DFT results

When a freestanding (0001) thin film (t = 0.72 nm) of tantalum mononitride (TaN) (P-6m2, No. 187) (5 atomic layers, both faces Ta-terminated, with 6.7 O atoms/nm² adsorbed in an ordered layer on the top face, 300 K, current along [1-100]) is calculated with PBEsol + non-self-consistent spin-orbit coupling on rescaled r2SCAN geometries (remark: not checked against measurements; a slightly lower magnetic state may exist; for the clean film: functionals differ widely on its moments), the ballistic conductance relative to the clean film along the same crystal direction is 0.875.

We ran RPBE on rescaled r2SCAN geometries on a freestanding (0001) thin film (t = 0.8 nm) of molybdenum monophosphide (MoP) (P-6m2, No. 187) (5 atomic layers, both faces Mo-terminated, with 5.5 F atoms/nm² adsorbed in an ordered layer on the top face, 300 K, current along [1-100]) (remark: not checked against measurements; for the clean film: functionals differ widely on its moments) and found that its ballistic conductance relative to the clean film along the same crystal direction is 0.702.

We ran DFT-r2SCAN on a free-standing 0.84 nm thick (001) film of NiSi (Pnma) (12 atomic layers, both faces Si-terminated and cut 0.59 Å above the next Ni layer, with 5.9 O atoms/nm² adsorbed in an ordered layer on the top face, 300 K, current along [100]) (remark: not checked against measurements; for the clean film: a slightly lower magnetic state may exist) and found that its ballistic conductance relative to the clean film along the same crystal direction is 0.925.

We ran PBEsol on rescaled r2SCAN geometries on a freestanding (110) thin film (t = 0.68 nm) of iridium (Ir) (Fm-3m, No. 225) (5 atomic layers, with 9.5 N atoms/nm² adsorbed in an ordered layer on the top face, 300 K, current along [1-10]) (remark: not checked against measurements; for the clean film: functionals differ widely on its moments) and found that its ballistic conductance relative to the clean film along the same crystal direction is 0.732.

We ran RPBE on rescaled r2SCAN geometries on a freestanding (111) thin film (t = 1.76 nm) of metallic rhodium (Rh) (Fm-3m, No. 225) (8 atomic layers, with 8 O atoms/nm² adsorbed in an ordered layer on the top face, 300 K, current along [1-21]) (remark: not checked against measurements; functionals differ widely on its moments; for the clean film: the relaxation wasn't fully converged) and found that its ballistic conductance relative to the clean film along the same crystal direction is 0.904.

We ran RPBE on rescaled r2SCAN geometries on a free-standing 1.1 nm thick (100) film of Mo (Im-3m) (7 atomic layers, with 10.1 H atoms/nm² adsorbed in an ordered layer on the top face, 300 K, current along [001]) (remark: not checked against measurements; for the clean film: functionals differ widely on its moments) and found that its ballistic conductance relative to the clean film along the same crystal direction is 0.882.